Compound & Case & Method & Separation between the lithium atoms [Å] & Distance between the closest pair of lithium and iodine atoms [Å] \\
\hline
gaseous [LiI]2 & name: lithium iodide dimer & ωB97X-D3(BJ) & 2.740 & 2.528 \\